* Ti3Si4C7 (R3m), +2.4% biaxial strain in the (0001) plane: DFT-r2SCAN m_h* (harmonic average over directions) 2.830 m₀, strain energy E_s 17.29 meV atom⁻¹, mean biaxial stress (tension positive) 9.742 GPa
* tetragonal Na2Zn2AsP (No. 115): DFT-r2SCAN m_h* (harmonic average over directions) 0.149 m₀
* trigonal CaSn2Te3 (No. 164), +2% biaxial strain in the (0001) plane: DFT-PBEsol m_h* (harmonic average over directions) 0.130 m₀, strain energy E_s 4.480 meV atom⁻¹, mean biaxial stress (tension positive) 1.185 GPa
* cubic Pb2SnTiO6 (No. 225): DFT-PBEsol m_h* (harmonic average over directions) 0.527 m₀, modulus of rigidity (Hill average) 48.45 GPa, VRH Young's modulus 133.1 GPa, elastic stiffness c11 296.6 GPa, elastic stiffness c12 115.7 GPa
* SiO2 (P6222), -1.6% uniaxial strain along [0001]: optB88-vdW (remark: doubtful) m_h* (harmonic average over directions) 2.939 m₀
* triclinic C3H6Cl6Si3 (No. 2), at 0.5 GPa: r²SCAN+D3(BJ)-ATM m_h* (harmonic average over directions) 2.754 m₀
* calomel (dimercury dichloride): HLE17 m_h* (harmonic average over directions) 1.552 m₀
* trigonal ZrSn2PtS8 (No. 156), +1% uniaxial strain along [1-100]: rev-vdW-DF2 m_h* (harmonic average over directions) 1.636 m₀, strain energy E_s 0.809 meV atom⁻¹, longitudinal stress in uniaxial tension (+) or compression (−) 1.253 GPa
* InGaTeS (Cm), Cm order with 50% unlike pairs: r²SCAN+D3(BJ) (remark: doubtful) m_h* (harmonic average over directions) 0.669 m₀
* trigonal NaMgSbCl6 (No. 149): DFT-r2SCAN (remark: doubtful) m_h* (harmonic average over directions) 2.755 m₀
* orthorhombic AlBN2 (No. 25), at 8 GPa: rev-vdW-DF2 m_h* (harmonic average over directions) 1.218 m₀
* orthorhombic C6H3I3 (No. 19), at 6 GPa: r²SCAN+D3(BJ) m_h* (harmonic average over directions) 0.994 m₀
* monoclinic KHSe (No. 11): BEEF-vdW (remark: doubtful: it relaxed to a cell whose proportions differ from the given one's by over 8%) m_h* (harmonic average over directions) 0.997 m₀, modulus of rigidity (Hill average) 5.96 GPa, VRH Young's modulus 15.33 GPa, Poisson's ratio from the Hill-averaged bulk and shear moduli 0.285, polycrystalline longitudinal elastic wave velocity v_l 2.895 km/s
* tetragonal K2MgCl2Br2 (No. 139): SCAN m_h* (harmonic average over directions) 1.769 m₀
* monoclinic C6H4Br2S (No. 14): DFT (LDA) m_h* (harmonic average over directions) 2.512 m₀
* tetragonal GaAl4As2Sb3 (No. 119), -1% biaxial strain in the (001) plane: r²SCAN+D4 m_h* (harmonic average over directions) 0.204 m₀, strain energy E_s 1.663 meV atom⁻¹, mean biaxial stress (tension positive) -1.016 GPa